[binary-encounter-Bethe (BEB) theory on G0W0 levels//ωB97X-D3(BJ)] gaseous SiCl2(CO), name: carbonyldichlorosilicon (remark: not checked against measurements): total ionisation cross section σ_ion for 70 eV electrons = 13.1 Å², total ionisation cross section σ_ion for 100 eV electrons = 12.6 Å², total ionisation cross section σ_ion for 200 eV electrons = 9.75 Å², total ionisation cross section σ_ion for 500 eV electrons = 5.62 Å², total ionisation cross section σ_ion for 1000 eV electrons = 3.38 Å²
[binary-encounter-Bethe (BEB) theory on G0W0 levels//ωB97X-D3(BJ)] gaseous GaMe2(NC4H8), name: dimethyl(pyrrolidino)gallium (remark: not checked against measurements): total ionisation cross section σ_ion for 70 eV electrons = 23.4 Å², total ionisation cross section σ_ion for 100 eV electrons = 22.7 Å², total ionisation cross section σ_ion for 200 eV electrons = 18.2 Å², total ionisation cross section σ_ion for 500 eV electrons = 10.9 Å², total ionisation cross section σ_ion for 1000 eV electrons = 6.68 Å²